Computed values

- tetragonal P4mm PbTiO3(001) slab between two VN(001) contacts held at the same potential, 17 cation planes thick, ending in TiO2, rock-salt VN strained to fit the film, abrupt single-domain model: HSE06 band edges on the r2SCAN+rVV10 line-up (remark: this method missed its lab check; the electrode is strained by up to 5.3%; sensitive to the k-mesh; carriers spilled into the film in r2SCAN+rVV10, so barriers and fields reflect a pinned band edge, not the interface) conduction-band offset from the electrode Fermi level (P away from the interface) 0.71 eV, electron injection barrier at the electrode to which the polarization points 0.12 eV, hole SBH at the interface on the tail side of the polarization vector 2.17 eV, E_F − E_V at the interface that the polarisation points towards 2.76 eV
- a shorted capacitor of tetragonal (P4mm) PbZr0.5Ti0.5O3 (001) between SrO-ended SrNbO3(001) electrodes, 17 cation planes thick, ending in (Zr,Ti)O2, ordered alloy, cubic perovskite SrNbO3 strained to fit the film, abrupt single-domain model: PBEsol on r2SCAN+rVV10 geometries (remark: the same calculation in HSE06 missed its lab check; sensitive to the k-mesh; carriers spilled into the film in r2SCAN+rVV10, so barriers and fields reflect a pinned band edge, not the interface) conduction-band offset from the electrode Fermi level (P away from the interface) 0.34 eV, electron injection barrier at the electrode to which the polarization points -0.43 eV, hole SBH at the interface on the tail side of the polarization vector 2.06 eV, E_F − E_V at the interface that the polarisation points towards 2.83 eV
- wurtzite Al0.67Sc0.33N(0001) thin-film capacitor with its top and bottom Al(111) electrodes shorted together, 16 cation layers thick, ordered alloy with minority cations in zigzag chains, fcc Al strained to match the film, abrupt interfaces, single domain: PBEsol on r2SCAN+rVV10 geometries (remark: the same calculation in HSE06 missed its lab check; an electrode reconstructed) conduction-band offset from the electrode Fermi level (P away from the interface) 0.68 eV, electron injection barrier at the electrode to which the polarization points 0.85 eV, hole SBH at the interface on the tail side of the polarization vector 2.15 eV, E_F − E_V at the interface that the polarisation points towards 1.98 eV
- a shorted capacitor of polar (Pca21) Hf0.5Zr0.5O2 (001) between Mo(110) electrodes, 8 cation planes thick, ordered alloy, bcc Mo strained to fit the film, abrupt single-domain model, polarization counted from cubic fluorite, with Ti in place of all the outermost cations at its top interface, polarized toward the top interface: PBEsol on r2SCAN+rVV10 geometries (remark: the same calculation in HSE06 missed its lab check) conduction-band offset from the electrode Fermi level (P away from the interface) 1.51 eV, electron injection barrier at the electrode to which the polarization points 1.70 eV, hole SBH at the interface on the tail side of the polarization vector 2.55 eV, E_F − E_V at the interface that the polarisation points towards 2.35 eV